## Ba4SbPO [I4mm, #107]
r²SCAN+rVV10 results
valence-band hole effective mass within the ab plane: 0.29 m_e
c-axis hole mass mh,c: 1.4 m_e

## ZnMnF4 [Cc]
r²SCAN+U results
Curie-Weiss temperature θCW: -17 K
experimental value: Mn0.5Zn0.5F2 (alloy, rutile, P42/mnm): Curie-Weiss temperature = -49.5 K (Curie-Weiss fit 76-295 K, magnetic susceptibility)